We ran r²SCAN+rVV10 on Ba4In2Te2Se5 in P4/mbm and found that its E_f is -1.73 eV per atom.
We ran DFT-PBEsol on W4Mo2O15F3 in P-3m1 and found that its E_f is -2.26 eV per atom.
We ran r²SCAN+rVV10 on Sc2Se2S in R-3m and found that its E_f is -1.98 eV per atom.
When TiCuB in Cmcm is calculated with DFT-r2SCAN, the E_f is -0.64 eV per atom.